Simulation summary

At the DFT (PBEsol) level, InGa2AlAs4 (Pmm2) shows a volume of 24.0 Å³ per atom. According to r2SCAN+rVV10, MoPt2S6 (C2/m) has a volume of 19.9 Å³ per atom. According to DFT-LDA, zinc blende BeS (F-43m) (+0.75% isotropic strain within the (110) plane) has a computed band gap of 2.90 eV. Measurements on unstrained BeS (F-43m) find a band gap of 5.5 eV. At the DFT (r2SCAN) level, VFe3 (I4/mmm) (remark: doubtful) shows a density of 7.441 g/cm³, a mean distance to the nearest neighbour of 2.443 Å, a lattice constant a of 3.454 Å, a lattice constant c of 8.172 Å and a mean distance from the Fe site to its 12 nearest neighbours of 2.598 Å. At the DFT (PBEsol) level, MnRe3Ga4Si4 (I4mm) (under uniaxial strain of +1.5% in the [110] direction) shows a volume of 13.3 Å³ per atom. At the rVV10 level, MoTeSe (Cm) shows a volume of 24.1 Å³ per atom. At the r2SCAN-L level, Hf2GeN (P6_3/mmc) (+2.4% isotropic strain within the (0001) plane) (remark: doubtful) shows an energy relative to the unstrained cell of 10.35 meV/atom. At the hybrid DFT (HSE06) level, FeGa3 (P4_2/mnm) shows a computed band gap of 0.95 eV. According to rev-vdW-DF2, MgZn4S3Te2 (Imm2) (+2% uniaxial strain along [100], other dimensions held) has a computed smallest direct gap of 0.988 eV. At the hybrid DFT (HSE06) level, CuGa2AsS2 (I-4m2) shows a volume of 20.3 Å³ per atom. According to vdW-DF-cx, Cu2ZnSiS2Te2 (C2) has a volume of 22.3 Å³ per atom. According to DFT (r2SCAN), SrMg2Sn2 (I4/mmm) has an elastic constant C33 of 54.60 GPa, an elastic constant C44 of 3.08 GPa, a Poisson's ratio (Hill average) of 0.427, a longitudinal speed of sound in a polycrystal of 3.226 km/s, a transverse speed of sound in a polycrystal of 1.149 km/s and an elastic Debye temperature of 126.6 K. At the DD-r2SCANH level, LiNbO3-type ZnSnO3 (uniaxial ε_[1-100] = +4.5%, ε⊥ = 0) shows a computed smallest direct gap of 3.598 eV. When unstrained ZnSnO3 (R3c) is measured, the band gap is 3.4 eV. According to DFT (PBEsol), Y3CuO6 (P-1) has a volume of 12.7 Å³ per atom. According to PET-OMat-S (machine-learned potential), ZrPdGe (P-6m2) has a shear modulus (Hill average) of 65.45 GPa, a Young's modulus (Hill average) of 170.0 GPa, an elastic constant C11 of 263.2 GPa, an elastic constant C12 of 117.1 GPa, an elastic constant C13 of 91.96 GPa and an elastic constant C33 of 173.4 GPa. At the optPBE-vdW level, GeSe2 (P63mc) (-4.5% biaxial strain in the (0001) plane) shows a volume of 23.0 Å³ per atom.